First-principles data

Formula  Space group  Functional  Energy of mixing from ScZr3N and ScHf3N in the Cmcm structure [meV/atom]
ScHf2ZrN  Cmcm  DFT (PBE)  -12.57